Simulation summary

crystal; space group; functional; remark; energy of mixing from Ca4BiSe2I and Ca4BiS2I in the I4/mmm structure [meV/atom]
BiCa4SeSI; I-4m2; MS-PBEl; doubtful: the cell and its end members may not have kept one structure; -2.276